When ScLaSi2B2O10 (Pc, monoclinic) is calculated with DFT-HSE06, the V/N is 10.6 Å³/atom.
We ran DFT-HSE06 on GaO2H2Cl (P21/c, monoclinic) and found that its theoretical band gap is 5.62 eV.
We ran DFT-HSE06 on Sc2La3Si3O9N3 (R-3c, rhombohedral) and found that its V/N is 12.6 Å³/atom.
We ran r2SCAN+U on NaMn2FeO6 (Pnma) and found that its bulk modulus is 151 GPa.